DFT results

C10H24BrN2NaO5 (#5) was studied in r2SCAN+rVV10, where its CB effective mass mn* within the layers equals 4.3 mₑ, its electron effective mass mn* (density of states) equals 4.3 mₑ, its effective density of states in the conduction band at 300 K equals 2.2e+20 per cm³, its energy separation to the next conduction band equals 0.13 eV, its hole effective mass equals 25 mₑ and its mh* (∥ layers) equals 18 mₑ.

Bi2AlS4Br (#12) was studied in r2SCAN+rVV10, where its CB effective mass mn* within the layers equals 0.39 mₑ, its electron effective mass mn* (density of states) equals 0.94 mₑ, its effective density of states in the conduction band at 300 K equals 2.3e+19 per cm³, its energy separation to the next conduction band equals 0.43 eV, its hole effective mass equals 0.81 mₑ and its mh* (∥ layers) equals 0.58 mₑ.

SrHg2Cl6 (#12) was studied in r2SCAN+rVV10, where its CB effective mass mn* within the layers equals 0.43 mₑ, its electron effective mass mn* (density of states) equals 0.50 mₑ, its effective density of states in the conduction band at 300 K equals 8.9e+18 per cm³, its energy separation to the next conduction band equals 0.52 eV, its hole effective mass equals 1.4 mₑ and its mh* (∥ layers) equals 0.99 mₑ.

Within r2SCAN+rVV10, CeNpBr6 (#12) is found to have a CB effective mass mn* within the layers of 6.9 mₑ, an electron effective mass mn* (density of states) of 14 mₑ, an effective density of states in the conduction band at 300 K of 1.3e+21 per cm³, an energy difference from the first conduction band to the next with the same spin of 0.00 eV, a m*_DOS,h of 24 mₑ and a 300 K effective density of valence-band states NV of 2.9e+21 per cm³.

CuPO3 (Pbcm) was studied in r2SCAN+rVV10, where its CB effective mass mn* within the layers equals 0.77 mₑ, its electron effective mass mn* (density of states) equals 0.81 mₑ, its effective density of states in the conduction band at 300 K equals 1.8e+19 per cm³, its energy separation to the next conduction band equals 0.86 eV, its hole effective mass equals 3.6 mₑ and its mh* (∥ layers) equals 2.6 mₑ.

Within r2SCAN+rVV10, InCl5 (#10) is found to have a CB effective mass mn* within the layers of 0.50 mₑ, an electron effective mass mn* (density of states) of 1.2 mₑ, an effective density of states in the conduction band at 300 K of 3.2e+19 per cm³, an energy separation to the next conduction band of 0.70 eV, a hole effective mass of 12 mₑ and a mh* (∥ layers) of 12 mₑ.

In(TeO3)Br (#14) was studied in r2SCAN+rVV10, where its CB effective mass mn* within the layers equals 1.2 mₑ, its electron effective mass mn* (density of states) equals 1.9 mₑ, its effective density of states in the conduction band at 300 K equals 6.5e+19 per cm³, its energy separation to the next conduction band equals 0.00 eV, its hole effective mass equals 3.5 mₑ and its mh* (∥ layers) equals 2.6 mₑ.

Li2IBr·2H2O (#25) was studied in r2SCAN+rVV10, where its CB effective mass mn* within the layers equals 0.42 mₑ, its electron effective mass mn* (density of states) equals 0.39 mₑ, its effective density of states in the conduction band at 300 K equals 6.1e+18 per cm³, its energy separation to the next conduction band equals 0.33 eV, its hole effective mass equals 0.93 mₑ and its mh* (∥ layers) equals 0.69 mₑ.

Within r2SCAN+rVV10, Ag2PtBr8 (C2/m) is found to have a CB effective mass mn* within the layers of 1.1 mₑ, an electron effective mass mn* (density of states) of 3.6 mₑ, an effective density of states in the conduction band at 300 K of 1.7e+20 per cm³, an energy separation to the next conduction band of 0.34 eV, a hole effective mass of 2.7 mₑ and a mh* (∥ layers) of 2.8 mₑ.

MnBrF (P21/m) was studied in r2SCAN+U+rVV10, where its CB effective mass mn* within the layers equals 0.42 mₑ, its electron effective mass mn* (density of states) equals 0.41 mₑ, its effective density of states in the conduction band at 300 K equals 6.7e+18 per cm³, its energy difference from the first conduction band to the next with the same spin equals 0.59 eV, its hole effective mass equals 1.4 mₑ and its mh* (∥ layers) equals 0.96 mₑ.

Cu3(SeO3)2F2 (C2/m) was studied in r2SCAN+rVV10, where its CB effective mass mn* within the layers equals 9.3 mₑ, its electron effective mass mn* (density of states) equals 16 mₑ, its effective density of states in the conduction band at 300 K equals 1.6e+21 per cm³, its energy difference from the first conduction band to the next with the same spin equals 0.00 eV, its hole effective mass equals 12 mₑ and its mh* (∥ layers) equals 11 mₑ.

CmSeI (#59) was studied in r2SCAN+rVV10, where its CB effective mass mn* within the layers equals 3.1 mₑ, its electron effective mass mn* (density of states) equals 7.7 mₑ, its effective density of states in the conduction band at 300 K equals 5.4e+20 per cm³, its energy difference from the first conduction band to the next with the same spin equals 0.00 eV, its hole effective mass equals 0.69 mₑ and its mh* (∥ layers) equals 0.49 mₑ.